DFT results

Q: What does LDA give for BaBi2S2O4 [C2]?
A: The volume per atom is 19.6 Å3/atom.

Task: estimate the GGA-PBEsol result for orthorhombic CuV₃ [Cmmm].
Answer: lowest optical-branch frequency at the BZ center (negative for an imaginary mode) 94.46 cm^-1

Q: What does r²SCAN give for tetragonal HfAsSb [P4/nmm]?
A: The density ρ is 9.414 g/cm3, the mean nearest-neighbour distance is 2.762 Å, the a is 3.990 Å, the c-axis lattice parameter is 8.314 Å and the Sb-site bond length averaged over the 8 nearest neighbours is 2.978 Å.

Task: estimate the r²SCAN result for ZrSnO4 [Cmmm].
Answer: lowest optical-branch frequency at the BZ center (negative for an imaginary mode) 124.1 cm^-1

Task: estimate the SevenNet-0 (machine-learned potential) result for tetragonal AcNaPH [P4/nmm].
Answer: lowest optical-branch frequency at the BZ center (negative for an imaginary mode) 73.57 cm^-1

Q: What does r²SCAN give for rhombohedral Ag₃Rb₃Sb₂ [R3̄m]?
A: The volume per atom is 34.0 Å3/atom.

Q: What does PET-OMat-S (machine-learned potential) give for Sn2Ge5Si [P3m1] (+3% uniaxial strain along [0001])?
A: The lowest optical-branch frequency at the BZ center (negative for an imaginary mode) is 40.33 cm^-1.

Q: What does PET-OMAD-S+D3(BJ) (machine-learned potential) give for PbZn4SSe4 [I-4m2] (remark: without LO-TO splitting)?
A: The highest phonon wavenumber at q = 0 (without LO–TO splitting) is 300 cm^-1.

Task: estimate the PET-OMat-S (machine-learned potential) result for monoclinic Mo₃Nb₂ [C2/m].
Answer: B0 220 GPa

Q: What does rVV10 give for rhombohedral ordered Sc₀.₅Al₀.₅N [R3̄m] ((0001) plane strained biaxially by +1%)?
A: The calculated energy band gap is 0.53 eV.

Q: What does HSE06 give for monoclinic ZnMg₃Se₃Te [Cm]?
A: The volume per atom is 27.2 Å3/atom.

Q: What does HSE12 give for monoclinic V₂WC₃ [Cm]?
A: The volume per atom is 9.5 Å3/atom.

Task: estimate the vdW-DF3-opt1 result for cubic InN [F4̄3m] (under biaxial strain of +2.4% in the (001) plane, other dimensions fixed).
Answer: strain energy 14.10 meV per atom and avg. in-plane stress (+ = tension) 6.092 GPa

Q: What does LDA give for orthorhombic Cd₃PbSeTe₃ [Pmm2]?
A: The formation enthalpy is -0.30 eV/atom.

Q: What does LDA give for trigonal Al₂ScN₃ [P3m1] (at a pressure of 8 GPa)?
A: The calculated energy band gap is 2.84 eV.

Task: estimate the SevenNet-0 (machine-learned potential) result for tetragonal GaZn₂AgS₄ [I4̄2m].
Answer: elastic stiffness constant C44 32.18 GPa, Voigt-Reuss-Hill Poisson ratio ν_VRH 0.335, longitudinal wave velocity of the polycrystalline aggregate 4.713 km s⁻¹, polycrystalline shear wave velocity 2.350 km s⁻¹ and Debye temperature (elastic) 283.7 K